Relaxed structures from a DFT study of interstitial O at the threading edge (a-type) dislocation in GaN (P63mc)

They can include metastable forms and reference structures, such as a clean host or a free molecule. Learned potentials proposed many of the starting structures, and made any amorphous part.

The host after the guest has left (340 Ga and 340 N atoms), relaxed in r2SCAN:
680
Lattice="27.1075 0 -0.0001 1.6682 27.6389 -0.0003 0 0 10.3674" pbc="T T T"
Ga 16.163 0.233 0.009
Ga 12.754 0.438 0.012
Ga 9.345 0.649 0.007
Ga 5.976 0.712 0.001
Ga 17.866 2.914 -0.001
Ga 14.531 3.016 0.003
Ga 11.128 3.227 0.003
Ga 7.669 3.453 0.001
Ga 14.912 8.5 0
Ga 11.887 8.702 0.001
Ga 12.131 14.448 0.002
Ga 16.646 16.886 0.002
Ga 13.688 17.177 0.009
Ga 10.657 17.348 0.006
Ga 7.578 17.416 0
Ga 15.352 19.91 0.025
Ga 12.291 20.07 0.018
Ga 9.167 20.161 0.007
Ga 14.157 22.724 0.024
Ga 7.623 22.912 0.002
Ga 10.877 22.864 0.011
Ga 19.505 25.058 0.018
Ga 16.049 25.281 0.027
Ga 12.644 25.505 0.015
Ga 5.982 25.613 -0.001
Ga 9.302 25.618 0.006
Ga 18.257 19.461 0.239
Ga 17.486 22.47 0.175
N 19.08 21.256 0.272
N 18.013 8.4 1.944
N 21.149 8.386 1.941
N 14.91 8.512 1.947
N 24.283 8.467 1.938
N 27.381 8.631 1.936
N 11.883 8.723 1.943
N 3.286 8.852 1.925
N 9.05 9.124 1.899
N 6.102 9.225 1.882
N 16.545 11.246 1.937
N 19.598 11.158 1.931
N 22.662 11.206 1.928
N 25.695 11.372 1.93
N 13.552 11.466 1.941
N 1.585 11.588 1.928
N 10.624 11.769 1.928
N 4.526 11.86 1.916
N 7.591 11.934 1.918
N 21.112 13.936 1.914
N 18.084 13.95 1.921
N 24.11 14.113 1.919
N 15.111 14.204 1.941
N 27.098 14.336 1.925
N 12.152 14.473 1.941
N 2.979 14.554 1.926
N 9.122 14.638 1.935
N 6.038 14.663 1.93
N 19.578 16.633 1.893
N 22.532 16.83 1.895
N 16.65 16.896 1.937
N 25.503 17.081 1.917
N 13.701 17.198 1.949
N 1.411 17.273 1.927
N 4.48 17.394 1.935
N 7.579 17.425 1.941
N 10.665 17.362 1.946
N 20.815 19.491 1.852
N 23.781 19.806 1.903
N 26.852 19.977 1.925
N 2.865 20.104 1.937
N 6.017 20.17 1.945
N 21.641 22.418 1.907
N 24.932 22.596 1.932
N 28.21 22.748 1.941
N 4.367 22.859 1.95
N 26.383 25.326 1.95
N 16.169 0.206 1.978
N 19.521 0.15 1.968
N 22.909 0.255 1.958
N 12.753 0.415 1.977
N 26.304 0.407 1.955
N 2.588 0.568 1.961
N 9.345 0.628 1.977
N 5.976 0.691 1.971
N 17.866 2.894 1.963
N 21.179 2.893 1.958
N 14.533 2.991 1.969
N 24.527 2.991 1.955
N 0.796 3.138 1.956
N 11.129 3.2 1.973
N 4.21 3.317 1.965
N 7.671 3.442 1.982
N 19.538 5.616 1.953
N 22.8 5.65 1.95
N 16.278 5.664 1.959
N 12.982 5.802 1.966
N 26.088 5.762 1.951
N 2.309 5.931 1.955
N 9.584 6.075 1.977
N 5.728 6.205 1.967
N 15.434 19.892 1.968
N 12.317 20.068 1.963
N 9.174 20.16 1.954
N 14.112 22.707 1.98
N 7.618 22.899 1.958
N 10.863 22.851 1.967
N 19.514 25.018 1.991
N 22.977 25.158 1.958
N 16.03 25.278 1.99
N 2.64 25.478 1.953
N 12.637 25.484 1.979
N 5.98 25.591 1.961
N 9.3 25.599 1.969
N 17.36 22.479 2.071
Ga 20.178 21.245 2.408
Ga 19.384 18.423 2.521
Ga 22.398 18.643 2.537
Ga 16.868 18.75 2.545
Ga 19.519 2.006 2.59
Ga 16.185 2.062 2.596
Ga 22.875 2.095 2.587
Ga 26.248 2.239 2.587
Ga 12.792 2.259 2.6
Ga 2.538 2.407 2.591
Ga 9.366 2.486 2.602
Ga 5.958 2.552 2.597
Ga 17.897 4.738 2.591
Ga 21.174 4.737 2.587
Ga 14.601 4.834 2.594
Ga 24.471 4.828 2.585
Ga 0.689 4.97 2.585
Ga 11.232 5.037 2.601
Ga 4.088 5.156 2.59
Ga 7.71 5.302 2.638
Ga 16.423 7.503 2.593
Ga 19.575 7.456 2.588
Ga 22.739 7.49 2.585
Ga 13.313 7.631 2.596
Ga 25.889 7.597 2.584
Ga 1.878 7.749 2.585
Ga 10.287 7.848 2.599
Ga 4.869 7.954 2.586
Ga 18.047 10.233 2.589
Ga 21.142 10.219 2.584
Ga 14.983 10.349 2.593
Ga 24.227 10.304 2.582
Ga 27.266 10.471 2.581
Ga 11.986 10.567 2.592
Ga 3.152 10.685 2.58
Ga 9.066 10.927 2.59
Ga 6.072 11.003 2.583
Ga 19.594 12.977 2.58
Ga 22.657 13.031 2.575
Ga 16.533 13.07 2.589
Ga 25.67 13.211 2.575
Ga 13.552 13.307 2.592
Ga 1.553 13.428 2.577
Ga 10.593 13.587 2.593
Ga 4.534 13.665 2.584
Ga 7.574 13.732 2.589
Ga 18.048 15.749 2.578
Ga 21.104 15.744 2.567
Ga 24.091 15.945 2.564
Ga 15.095 16.04 2.601
Ga 27.071 16.177 2.572
Ga 12.136 16.304 2.597
Ga 2.976 16.378 2.581
Ga 6.036 16.48 2.588
Ga 9.107 16.456 2.594
Ga 25.38 18.919 2.562
Ga 13.816 19.029 2.606
Ga 1.342 19.104 2.575
Ga 4.457 19.222 2.584
Ga 10.718 19.19 2.598
Ga 7.592 19.252 2.591
Ga 23.37 21.609 2.566
Ga 15.712 21.734 2.612
Ga 26.622 21.798 2.569
Ga 2.764 21.932 2.579
Ga 12.454 21.902 2.6
Ga 6.001 22.001 2.587
Ga 9.227 21.993 2.595
Ga 21.301 24.236 2.579
Ga 17.689 24.252 2.616
Ga 24.734 24.419 2.573
Ga 14.285 24.54 2.601
Ga 28.105 24.575 2.579
Ga 4.334 24.694 2.585
Ga 7.639 24.736 2.592
Ga 10.94 24.688 2.599
Ga 19.502 26.906 2.595
Ga 22.91 26.999 2.587
Ga 16.085 27.114 2.597
Ga 26.312 27.156 2.584
Ga 2.595 27.311 2.586
Ga 12.677 27.329 2.601
Ga 5.971 27.435 2.591
Ga 9.315 27.446 2.596
Ga 7.545 8.427 2.717
N 19.547 18.374 4.439
N 20.093 21.154 4.404
N 22.874 2.119 4.548
N 26.246 2.269 4.547
N 17.899 4.754 4.549
N 21.175 4.753 4.545
N 24.467 4.846 4.542
N 0.679 4.991 4.543
N 16.429 7.503 4.538
N 19.576 7.458 4.536
N 22.736 7.491 4.532
N 13.327 7.623 4.537
N 25.879 7.593 4.528
N 1.853 7.736 4.523
N 10.313 7.825 4.529
N 4.827 7.926 4.513
N 7.533 8.137 4.516
N 18.042 10.226 4.53
N 21.142 10.213 4.525
N 14.975 10.336 4.534
N 24.232 10.29 4.522
N 11.976 10.55 4.533
N 27.271 10.451 4.522
N 3.157 10.667 4.518
N 9.048 10.88 4.511
N 6.083 10.965 4.499
N 19.587 12.97 4.517
N 22.668 13.011 4.511
N 16.52 13.06 4.526
N 25.686 13.186 4.515
N 13.542 13.295 4.535
N 1.568 13.406 4.52
N 4.547 13.644 4.516
N 10.576 13.561 4.527
N 7.571 13.71 4.518
N 21.121 15.715 4.492
N 18.034 15.755 4.51
N 24.112 15.915 4.5
N 15.104 16.047 4.544
N 27.086 16.154 4.516
N 12.127 16.283 4.538
N 2.988 16.361 4.522
N 9.101 16.44 4.532
N 6.04 16.466 4.526
N 22.484 18.606 4.457
N 16.763 18.812 4.512
N 25.406 18.899 4.505
N 1.351 19.094 4.523
N 4.46 19.216 4.532
N 7.588 19.246 4.539
N 10.704 19.18 4.545
N 23.319 21.606 4.531
N 26.604 21.804 4.532
N 2.759 21.941 4.538
N 6 22.008 4.545
N 24.722 24.442 4.539
N 28.099 24.599 4.542
N 4.333 24.714 4.548
N 26.309 27.186 4.546
N 2.594 27.341 4.549
N 19.52 2.03 4.555
N 16.181 2.091 4.562
N 12.787 2.295 4.565
N 2.537 2.437 4.554
N 9.36 2.513 4.572
N 5.958 2.574 4.568
N 14.604 4.855 4.555
N 11.232 5.066 4.564
N 4.08 5.181 4.554
N 7.69 5.317 4.593
N 13.776 19.022 4.551
N 15.665 21.728 4.581
N 12.447 21.906 4.564
N 9.227 21.998 4.553
N 21.274 24.24 4.554
N 17.698 24.359 4.584
N 14.275 24.575 4.577
N 10.938 24.708 4.564
N 7.638 24.754 4.555
N 19.499 26.939 4.57
N 22.904 27.019 4.554
N 16.078 27.166 4.568
N 12.67 27.363 4.569
N 5.972 27.46 4.556
N 9.313 27.47 4.563
Ga 19.592 16.624 5.149
Ga 22.551 16.802 5.148
Ga 20.942 19.498 5.075
Ga 23.814 19.789 5.146
Ga 21.48 22.37 5.13
Ga 16.163 0.242 5.192
Ga 19.52 0.179 5.182
Ga 22.906 0.281 5.178
Ga 26.302 0.439 5.178
Ga 12.743 0.456 5.196
Ga 2.588 0.6 5.181
Ga 5.974 0.713 5.185
Ga 9.341 0.654 5.191
Ga 17.866 2.915 5.183
Ga 21.181 2.916 5.178
Ga 14.53 3.02 5.186
Ga 24.526 3.017 5.176
Ga 0.793 3.168 5.176
Ga 11.125 3.233 5.187
Ga 4.208 3.352 5.178
Ga 7.668 3.455 5.184
Ga 19.541 5.627 5.177
Ga 16.283 5.675 5.18
Ga 22.799 5.662 5.173
Ga 12.987 5.814 5.178
Ga 26.083 5.773 5.17
Ga 2.302 5.942 5.165
Ga 9.581 6.094 5.174
Ga 5.738 6.243 5.163
Ga 18.015 8.397 5.18
Ga 21.149 8.384 5.175
Ga 14.913 8.502 5.184
Ga 24.282 8.46 5.173
Ga 27.375 8.615 5.172
Ga 11.888 8.705 5.185
Ga 3.273 8.829 5.171
Ga 9.01 9.067 5.167
Ga 6.119 9.172 5.154
Ga 16.537 11.237 5.182
Ga 19.596 11.151 5.176
Ga 22.669 11.191 5.171
Ga 25.704 11.352 5.169
Ga 13.543 11.451 5.183
Ga 1.592 11.565 5.17
Ga 10.601 11.739 5.179
Ga 4.54 11.833 5.17
Ga 7.586 11.909 5.174
Ga 21.12 13.916 5.166
Ga 18.074 13.952 5.178
Ga 24.125 14.088 5.162
Ga 15.105 14.2 5.184
Ga 27.112 14.312 5.166
Ga 12.133 14.45 5.186
Ga 2.993 14.533 5.173
Ga 6.042 14.648 5.177
Ga 9.111 14.62 5.182
Ga 16.674 16.945 5.181
Ga 25.516 17.058 5.159
Ga 13.688 17.183 5.196
Ga 1.421 17.256 5.17
Ga 10.658 17.347 5.191
Ga 4.485 17.384 5.177
Ga 7.578 17.416 5.184
Ga 15.356 19.906 5.214
Ga 26.859 19.97 5.163
Ga 2.867 20.103 5.174
Ga 12.29 20.068 5.199
Ga 6.016 20.17 5.181
Ga 9.166 20.16 5.189
Ga 24.898 22.608 5.159
Ga 14.091 22.742 5.224
Ga 28.199 22.764 5.17
Ga 4.364 22.874 5.178
Ga 7.618 22.912 5.186
Ga 10.861 22.866 5.197
Ga 19.5 25.068 5.202
Ga 22.96 25.169 5.175
Ga 16.004 25.346 5.221
Ga 26.375 25.353 5.173
Ga 2.638 25.505 5.177
Ga 12.63 25.516 5.198
Ga 5.98 25.613 5.182
Ga 9.298 25.62 5.19
Ga 18.339 19.586 5.259
Ga 17.183 22.67 5.319
N 20.987 19.473 7.019
N 22.904 0.247 7.142
N 26.302 0.405 7.139
N 2.587 0.567 7.144
N 17.867 2.895 7.147
N 21.179 2.893 7.142
N 24.525 2.989 7.138
N 0.795 3.137 7.14
N 4.209 3.316 7.148
N 19.538 5.617 7.137
N 22.799 5.65 7.134
N 16.279 5.666 7.143
N 12.982 5.805 7.15
N 26.088 5.761 7.134
N 2.309 5.93 7.138
N 18.013 8.403 7.128
N 21.148 8.387 7.124
N 14.911 8.517 7.131
N 24.283 8.466 7.122
N 27.382 8.629 7.12
N 11.885 8.728 7.127
N 3.286 8.851 7.109
N 9.051 9.125 7.083
N 6.103 9.225 7.066
N 19.597 11.163 7.115
N 22.664 11.202 7.111
N 16.548 11.256 7.122
N 25.697 11.367 7.113
N 13.558 11.477 7.125
N 1.586 11.586 7.112
N 10.626 11.77 7.112
N 4.527 11.859 7.099
N 7.593 11.934 7.102
N 21.118 13.929 7.096
N 18.088 13.975 7.108
N 24.118 14.102 7.101
N 15.127 14.233 7.124
N 27.102 14.333 7.109
N 12.155 14.475 7.124
N 2.981 14.553 7.11
N 9.124 14.637 7.118
N 6.04 14.663 7.113
N 19.601 16.633 7.068
N 22.56 16.807 7.078
N 16.696 17.003 7.126
N 25.516 17.078 7.101
N 13.703 17.207 7.134
N 1.418 17.273 7.111
N 4.483 17.394 7.118
N 7.581 17.425 7.125
N 10.668 17.362 7.131
N 23.852 19.806 7.082
N 26.878 19.981 7.105
N 2.874 20.106 7.119
N 12.292 20.077 7.142
N 6.018 20.171 7.128
N 9.167 20.162 7.136
N 21.495 22.348 7.113
N 17.365 22.532 7.148
N 24.91 22.594 7.116
N 28.205 22.749 7.125
N 4.366 22.86 7.133
N 7.618 22.9 7.142
N 22.958 25.131 7.142
N 26.378 25.321 7.134
N 2.638 25.477 7.137
N 5.979 25.592 7.144
N 16.168 0.21 7.161
N 19.52 0.151 7.151
N 12.751 0.42 7.162
N 9.344 0.631 7.16
N 5.976 0.692 7.155
N 14.532 2.993 7.153
N 11.128 3.202 7.157
N 7.67 3.443 7.166
N 9.585 6.077 7.161
N 5.728 6.204 7.151
N 18.374 19.772 7.152
N 15.364 19.924 7.152
N 14.118 22.718 7.174
N 10.864 22.854 7.152
N 19.506 25.03 7.173
N 16.026 25.292 7.18
N 12.634 25.489 7.162
N 9.299 25.6 7.153
Ga 21.125 15.731 7.746
Ga 24.112 15.928 7.747
Ga 19.585 18.391 7.736
Ga 22.505 18.62 7.716
Ga 25.424 18.917 7.749
Ga 20.079 21.057 7.701
Ga 23.337 21.588 7.714
Ga 26.614 21.797 7.747
Ga 19.52 2.006 7.774
Ga 16.184 2.065 7.78
Ga 22.872 2.09 7.77
Ga 26.247 2.238 7.771
Ga 12.792 2.262 7.786
Ga 2.538 2.407 7.774
Ga 9.365 2.487 7.787
Ga 5.958 2.552 7.781
Ga 17.897 4.738 7.774
Ga 21.174 4.737 7.77
Ga 14.601 4.836 7.778
Ga 24.47 4.826 7.768
Ga 0.688 4.969 7.768
Ga 11.232 5.039 7.785
Ga 4.088 5.156 7.774
Ga 7.709 5.303 7.822
Ga 16.423 7.505 7.776
Ga 19.574 7.457 7.772
Ga 22.739 7.49 7.769
Ga 13.315 7.634 7.78
Ga 25.89 7.596 7.768
Ga 1.879 7.748 7.769
Ga 10.288 7.85 7.782
Ga 4.87 7.953 7.769
Ga 18.047 10.237 7.772
Ga 21.141 10.22 7.767
Ga 24.228 10.301 7.765
Ga 14.986 10.355 7.777
Ga 27.268 10.468 7.765
Ga 11.99 10.573 7.775
Ga 3.154 10.684 7.763
Ga 9.068 10.928 7.774
Ga 6.073 11.003 7.766
Ga 19.593 12.984 7.763
Ga 22.662 13.025 7.759
Ga 16.539 13.083 7.772
Ga 25.676 13.204 7.758
Ga 13.564 13.323 7.774
Ga 1.557 13.426 7.761
Ga 10.597 13.588 7.777
Ga 4.536 13.665 7.768
Ga 7.576 13.732 7.773
Ga 18.056 15.784 7.76
Ga 15.127 16.081 7.77
Ga 27.081 16.173 7.756
Ga 12.142 16.304 7.782
Ga 2.981 16.376 7.765
Ga 6.038 16.48 7.772
Ga 9.109 16.456 7.778
Ga 16.799 18.86 7.814
Ga 13.781 19.042 7.792
Ga 1.357 19.105 7.76
Ga 4.461 19.222 7.768
Ga 10.706 19.191 7.783
Ga 7.589 19.252 7.775
Ga 15.736 21.739 7.81
Ga 2.763 21.933 7.761
Ga 12.456 21.905 7.793
Ga 6.001 22.002 7.771
Ga 9.228 21.994 7.78
Ga 21.269 24.201 7.756
Ga 17.707 24.273 7.816
Ga 24.726 24.414 7.757
Ga 14.282 24.55 7.795
Ga 28.102 24.575 7.762
Ga 4.333 24.694 7.769
Ga 7.638 24.737 7.776
Ga 10.94 24.691 7.785
Ga 19.503 26.913 7.781
Ga 22.902 26.985 7.765
Ga 16.084 27.123 7.795
Ga 26.309 27.152 7.767
Ga 2.594 27.311 7.77
Ga 12.676 27.332 7.787
Ga 5.971 27.436 7.774
Ga 9.315 27.447 7.781
Ga 7.546 8.427 7.9
N 22.5 18.596 9.649
N 19.521 2.031 9.739
N 16.181 2.086 9.746
N 22.876 2.123 9.731
N 26.247 2.27 9.73
N 2.538 2.438 9.738
N 17.899 4.752 9.733
N 21.175 4.753 9.728
N 24.467 4.847 9.725
N 14.604 4.853 9.739
N 0.68 4.991 9.727
N 11.233 5.061 9.748
N 4.081 5.18 9.738
N 16.429 7.501 9.722
N 19.576 7.457 9.719
N 22.736 7.491 9.715
N 13.327 7.621 9.72
N 25.879 7.593 9.711
N 1.854 7.736 9.707
N 10.312 7.823 9.713
N 4.827 7.926 9.696
N 7.533 8.136 9.7
N 18.042 10.224 9.713
N 21.142 10.211 9.708
N 14.975 10.333 9.717
N 24.232 10.29 9.706
N 11.974 10.546 9.716
N 27.272 10.451 9.706
N 3.158 10.666 9.702
N 9.047 10.878 9.695
N 6.083 10.965 9.682
N 19.589 12.966 9.699
N 22.669 13.01 9.696
N 16.518 13.055 9.708
N 25.688 13.184 9.699
N 13.534 13.286 9.715
N 1.569 13.405 9.703
N 4.548 13.643 9.699
N 10.575 13.559 9.71
N 7.571 13.71 9.701
N 18.038 15.746 9.687
N 21.121 15.713 9.673
N 24.118 15.909 9.685
N 15.083 16.02 9.708
N 27.089 16.153 9.7
N 12.123 16.281 9.722
N 2.99 16.36 9.706
N 9.1 16.44 9.716
N 6.04 16.466 9.71
N 19.538 18.38 9.663
N 25.413 18.899 9.695
N 13.768 19.019 9.738
N 1.355 19.093 9.708
N 4.462 19.216 9.716
N 7.589 19.247 9.723
N 10.703 19.181 9.731
N 20.247 21.197 9.692
N 23.364 21.604 9.686
N 26.618 21.803 9.711
N 2.764 21.94 9.721
N 6.004 22.009 9.728
N 9.234 21.999 9.737
N 21.3 24.259 9.731
N 24.729 24.446 9.724
N 28.103 24.6 9.725
N 4.335 24.714 9.731
N 10.944 24.707 9.748
N 7.641 24.754 9.739
N 22.91 27.032 9.733
N 26.311 27.189 9.729
N 2.595 27.342 9.733
N 5.973 27.46 9.74
N 9.315 27.468 9.747
N 12.791 2.285 9.751
N 9.362 2.509 9.756
N 5.959 2.574 9.751
N 7.692 5.315 9.777
N 16.719 18.738 9.751
N 15.745 21.721 9.776
N 12.469 21.905 9.752
N 17.733 24.291 9.787
N 14.29 24.566 9.762
N 19.503 26.936 9.755
N 16.09 27.136 9.761
N 12.675 27.355 9.754
Ga 2.303 5.942 10.348
Ga 5.738 6.243 10.347
Ga 6.119 9.172 10.338
Ga 24.127 14.084 10.348
Ga 19.591 16.615 10.347
Ga 22.557 16.789 10.335
Ga 25.518 17.055 10.344
Ga 20.957 19.443 10.301
Ga 23.823 19.79 10.333
Ga 21.658 22.433 10.319
Ga 24.928 22.612 10.338
Ga 19.521 0.18 10.366
Ga 22.911 0.288 10.361
Ga 26.304 0.441 10.361
Ga 2.589 0.6 10.364
Ga 21.182 2.916 10.362
Ga 24.528 3.019 10.359
Ga 0.794 3.168 10.36
Ga 4.209 3.352 10.361
Ga 19.541 5.626 10.361
Ga 16.283 5.673 10.364
Ga 22.799 5.662 10.357
Ga 12.987 5.812 10.362
Ga 26.084 5.774 10.353
Ga 9.582 6.091 10.357
Ga 18.015 8.395 10.363
Ga 21.149 8.383 10.359
Ga 24.282 8.46 10.356
Ga 27.375 8.615 10.356
Ga 3.273 8.829 10.355
Ga 9.01 9.065 10.351
Ga 19.596 11.148 10.359
Ga 16.537 11.233 10.365
Ga 22.669 11.19 10.355
Ga 13.54 11.444 10.366
Ga 25.705 11.35 10.354
Ga 1.592 11.565 10.354
Ga 10.6 11.738 10.362
Ga 4.54 11.832 10.354
Ga 7.586 11.908 10.358
Ga 18.075 13.944 10.358
Ga 21.12 13.915 10.351
Ga 15.095 14.185 10.366
Ga 27.113 14.311 10.35
Ga 2.994 14.533 10.357
Ga 6.042 14.648 10.361
Ga 9.11 14.62 10.366
Ga 1.423 17.256 10.355
Ga 4.486 17.384 10.361
Ga 26.865 19.971 10.351
Ga 2.87 20.103 10.359
Ga 6.017 20.171 10.366
Ga 28.207 22.765 10.353
Ga 4.368 22.874 10.361
Ga 22.975 25.194 10.358
Ga 26.381 25.358 10.357
Ga 2.64 25.506 10.361
